DFT results

Ruddlesden-Popper Sr5Ti4O13, (001) film at -1% biaxial strain, space group Ccce, the ideal Ruddlesden-Popper cell's axes a ≤ b, single domain at 0 K and fixed strain by r2SCAN+rVV10 with PBEsol's Born charges and ε∞ (remark: this method missed its lab check) => mean static permittivity 116, static permittivity normal to the film 57.0, static permittivity along a 145, static permittivity along b 145, static permittivity along c 57.0
polar orthorhombic (Pca21) HfO2, film orientation (111), biaxial strain ε = +2% by r2SCAN+rVV10 (remark: not checked against measurements) => mean static permittivity (at fixed strain) 23.1, static permittivity normal to the film (at fixed strain) 21.5, mean optical permittivity 4.72, static permittivity along the long axis a (at fixed strain) 19.9, static permittivity along b (at fixed strain) 25.4, static permittivity along the polar axis c (at fixed strain) 24.1
LaAlO3 (perovskite), (110) film at -2% biaxial strain, space group Imma, pseudocubic axes a ≤ b, single domain at 0 K and fixed strain by DFT-PBEsol (remark: not checked against measurements) => mean static permittivity 23.5, static permittivity normal to the film 24.1, static permittivity along a 24.1, static permittivity along b 24.1, static permittivity along c 22.3
C-doped t-HfO2 (P42/nmc, 3.12% C on cation sites), 0 GPa, Hf31CO64 quasirandom supercell, single configuration by DFT (LDA) (remark: the same calculation in r2SCAN+rVV10 missed its lab check; the tetragonal cell is distorted, and is tetragonal only on average) => mean static permittivity (at fixed strain) 27.4, lowest principal static permittivity (at fixed strain) 20.1, middle principal static permittivity (at fixed strain) 29.2, highest principal static permittivity (at fixed strain) 32.8
polar Pca2₁ ZrO2 containing Nd on 6.25% of cation sites together with compensating O-site vacancies on 1.56% of O sites, (111) growth plane, 0% biaxial strain, disorder represented by a single quasi-random Zr30Nd2O63 supercell by r2SCAN+rVV10 (remark: not checked against measurements) => mean static permittivity (at fixed strain) 25.9, static permittivity normal to the film (at fixed strain) 25.8, mean optical permittivity 5.00, static permittivity along the long axis a (at fixed strain) 21.8, static permittivity along b (at fixed strain) 27.0, static permittivity along the polar axis c (at fixed strain) 28.9
Er-doped monoclinic HfO2 (P21/c) with Er on 6.25% of cation sites and charge-compensating vacancies on 1.56% of O sites, 0 GPa, Hf30Er2O63 quasirandom supercell, single configuration by DFT (LDA) => mean static permittivity (at fixed strain) 17.1, lowest principal static permittivity (at fixed strain) 14.3, middle principal static permittivity (at fixed strain) 17.6, highest principal static permittivity (at fixed strain) 19.3
polar orthorhombic (Pca21) Hf0.5Zr0.5O2 with Ce on 6.25% of the cation sites, (001) film at +1% biaxial strain, one quasi-random Hf15Zr15Ce2O64 cell by DFT-PBEsol (remark: not checked against measurements) => mean static permittivity (at fixed strain) 26.7, static permittivity normal to the film (at fixed strain) 27.3, mean optical permittivity 5.50, static permittivity along the long axis a (at fixed strain) 23.1, static permittivity along b (at fixed strain) 29.7, static permittivity along the polar axis c (at fixed strain) 27.3
polar orthorhombic (Pca21) Hf0.5Zr0.5O2 with Lu on 12.5% of the cation sites and Ta on 12.5% of the cation sites, stress-free, one quasi-random Hf12Zr12Lu4Ta4O64 cell by DFT (r2SCAN) => mean static permittivity (at fixed strain) 24.3, static permittivity along the long axis a (at fixed strain) 21.2, static permittivity along b (at fixed strain) 26.8, static permittivity along the polar axis c (at fixed strain) 25.0
polar Pca2₁ HfO2 containing Y on 6.25% of cation sites together with compensating O-site vacancies on 1.56% of O sites, 0 GPa, Hf30Y2O63 quasirandom supercell, single configuration by DFT (LDA) => mean static permittivity (at fixed strain) 21.2, static permittivity along the long axis a (at fixed strain) 18.9, static permittivity along b (at fixed strain) 22.9, static permittivity along the polar axis c (at fixed strain) 21.8
polar orthorhombic (Pca21) ZrO2 with N on 3.12% of the anion sites and H on 3.12% of the anion sites, relaxed lattice, Zr32O60N2H2 simulation cell by DFT (LDA) => mean static permittivity (at fixed strain) 24.4, static permittivity along the long axis a (at fixed strain) 21.3, static permittivity along b (at fixed strain) 25.6, static permittivity along the polar axis c (at fixed strain) 26.4
monoclinic P21/c Hf0.5Zr0.5O2 co-doped with Sc (3.12%) and P (3.12%) on the cation sublattice, 0 GPa, Hf15Zr15ScPO64 quasirandom supercell, single configuration by DFT (LDA) => mean static permittivity (at fixed strain) 18.5, lowest principal static permittivity (at fixed strain) 15.6, middle principal static permittivity (at fixed strain) 19.2, highest principal static permittivity (at fixed strain) 20.6
Ti-substituted Pca2₁ Hf0.5Zr0.5O2, 18.8% of cation sites, 0 GPa, Hf13Zr13Ti6O64 quasirandom supercell, single configuration by DFT (LDA) => mean static permittivity (at fixed strain) 28.1, static permittivity along the long axis a (at fixed strain) 24.9, static permittivity along b (at fixed strain) 31.5, static permittivity along the polar axis c (at fixed strain) 27.9